Calculated properties

Task: estimate the r2SCAN with HSE06 band edges result for a vanadium atom occupying a Ta lattice site in B-tantala (remark: a further charge may be stable; this method missed its lab check).
Answer: q_max (stable charge states) 0.00 e and lowest stable charge state -3 e

Task: estimate the DD-RSH-CAM result for H on Ge's site in GeSi3 (P-4m2) (an ordered alloy) (remark: a further charge may be stable; this method missed its lab check).
Answer: q_max (stable charge states) 0.00 e and lowest stable charge state -1 e

Task: estimate the HSE06 result for free-standing 2H-WS2 monolayer with F at the S site.
Answer: upper end of the range of stable charges 1 e and most negative stable charge state -1 e

Task: estimate the HSE06 result for a F interstitial (F_i) in B4C (boron carbide) (Cm) (remark: a lower state may be missing; this method missed its lab check).
Answer: q_max (stable charge states) 1 e and lowest stable charge state -1 e

Task: estimate the DD-RSH-CAM result for interstitial P in 2H-MoS2 (P63/mmc) (remark: a lower state may be missing; this method missed its lab check).
Answer: q_max (stable charge states) 0.00 e and lowest stable charge state -1 e

Q: What does dielectric-dependent range-separated hybrid r2SCAN give for 2H-MoSe2 (monolayer, free-standing), defect: NH2_Se?
A: The upper end of the range of stable charges is 1 e and the most negative stable charge state is -1 e.

Q: What does r2SCAN with HSE06 band edges give for a C atom occupying an O lattice site (CO) in trigonal yttrium oxyfluoride?
A: The q_max (stable charge states) is 6 e and the lowest stable charge state is -2 e.

Task: estimate the r2SCAN with HSE06 band edges result for interstitial Pt in zinc-blende GaAs (F-43m) (remark: a lower state may be missing; a further charge may be stable).
Answer: q_max (stable charge states) 1 e and lowest stable charge state 0.00 e

Task: estimate the DD-RSH-CAM result for a F atom occupying an O lattice site (FO) in B-niobium(V) oxide (C2/c) (on the 8f site with 2 Nb neighbours at a mean 1.94 Å) (remark: a further charge may be stable; this method missed its lab check).
Answer: q_max (stable charge states) 1 e and lowest stable charge state 0.00 e

Q: What does HSE06 give for a K atom occupying a Ga lattice site (KGa) in beta-gallium(III) oxide (C2/m) (on the 4i site with 6 O neighbours at a mean 2.00 Å) (remark: a further charge may be stable)?
A: The q_max (stable charge states) is 0.00 e.

Q: What does DD-RSH-CAM give for a Ta interstitial (Ta_i) in 4H-silicon carbide (P63mc) (remark: a lower state may be missing; a charge may not be stable; this method missed its lab check)?
A: The q_max (stable charge states) is 5 e.

Task: estimate the HSE06 result for an Ag interstitial (Ag_i) in Si2ON2 (disilicon dinitride oxide) (Cmc21) (remark: a lower state may be missing; the carriers may be the host's own; a further charge may be stable; this method missed its lab check).
Answer: q_max (stable charge states) 1 e and lowest stable charge state -1 e

Task: estimate the DD-RSH-CAM result for a B dopant on a Zn site in zincblende ZnTe (remark: this method missed its lab check).
Answer: q_max (stable charge states) 1 e and lowest stable charge state -1 e

Task: estimate the r2SCAN with HSE06 band edges result for Bi on C's site in C (Fd-3m) (remark: this method missed its lab check).
Answer: q_max (stable charge states) 1 e and lowest stable charge state -1 e

Q: What does r2SCAN with HSE06 band edges give for Mg on In's site in ZnInGaO4 (R3m) (remark: this method missed its lab check)?
A: The q_max (stable charge states) is 1 e and the lowest stable charge state is -1 e.

Task: estimate the r2SCAN with HSE06 band edges result for a F atom occupying a N lattice site (FN) in anosovite-type tantalum(V) nitride (on the 8f site with 3 Ta neighbours at a mean 2.01 Å) (remark: a further charge may be stable).
Answer: q_max (stable charge states) 2 e and lowest stable charge state 0.00 e